Computed values

DFT-r2SCAN run on MnCu2Zn6 (100) surface in C2/m, 10.5 Å thin film (remark: not the ground state) finished: vacuum work function = 4.03 eV
AM05 run on SrCaCo4Ga3B in C2 (remark: doubtful: it includes the strain energy of another functional's geometry) finished: SrCaCo4Ga4–SrCaCo4B4 mixing energy (F222 endmembers as reference) = 15.30 meV/atom
DFT-HSE06 run on Si2C (disilicon carbide) in Cm, N_C defect (site 3 of 4), x_N = 25% finished: electronic DOS in a window of about ±0.4 eV centered on the Fermi energy = 0.092 states/eV per atom
DFT-PBEsol run on Li7TaO6 in R3, Pt_Li defect (site 1 of 3), substituted fraction x = 1/28 finished: total spin magnetic moment of the cell = 1 μ_B, maximum local spin moment = 0.493 μ_B
optB86b-vdW run on Pt3Ni2CuAl6 in Cmmm, neutral Al vacancy (next to 6 Al, 4 Ni and 4 Pt), 24-atom cell finished: electronic DOS in a window of about ±0.4 eV centered on the Fermi energy = 0.378 states/eV per atom
TPSSh run on GeAs2Te4 in R-3m (remark: doubtful) finished: calculated maximum gap around the Fermi energy = 0.604 eV, calculated E_LUMO − E_HOMO = 0.604 eV
DFT-HSE06 run on CoTi2S4 in C2/m, (100) surface, 16.4 Å film finished: calculated band gap = 0.00 eV
rev-vdW-DF2 run on Y3PtIn3Sn2 in P-62m finished: electronic DOS in a window of about ±0.2 eV centered on the Fermi energy = 0.583 states/eV per atom